DFT results

PBEsol + dilute-defect thermodynamics run on Hf2Si [#140], Hf-rich by 0.2 at.% (remark: the same calculation in r2SCAN missed its lab check on diffusion in compounds; a lower path may exist) finished: effective activation energy of Hf interstitial diffusion along the c axis at 300 °C (formation + migration) = 6.55 eV